Computed values

Cu, (110)-oriented surface, 10.1 Å film by PW91 -> DOS near EF (about ±0.2 eV) 0.309 states/eV per atom
TaC (P63mc) by PW91 -> DOS near EF (about ±0.4 eV) 0.353 states/eV per atom